| Compound | Space group | Theory | Result |
|---|---|---|---|
| PdV2O6 | P42/mnm | r2SCAN+U+rVV10 | largest site-resolved magnetic moment 0.77 Bohr magnetons; saturation magnetisation μ_0M_s 0.00 T; E(lowest non-FM order) − E(FM) -21 meV per magnetic atom |
| SrCu₂Sb₂ | #129 | DFT (r2SCAN) | ΔH_f -0.50 eV per atom |